compound, system, theory, remark, "ΔE_rxn (vs. free molecule + empty glass, negative = favourable) [eV]"
non-crystalline As2Se3, "reaction As-Se + H2O → As-OH + H-Se of one molecule with one As-Se bond, at one 2.52 Å bond picked for a low transition state, with the attacked As bonded to 3 Se, and the leaving Se to 2 As at an angle of 87° to the bond", r²SCAN on r²SCAN+rVV10 geometries, the same calculation in r2SCAN+rVV10 missed its lab check on reaction energies; a learned potential made the glass; includes a lasting rearrangement of the glass, 0.41